{"compound": "Zr3Co2Cu3", "space_group": "P-62m", "method": "HSEsol", "calculated band gap [eV]": 0.00}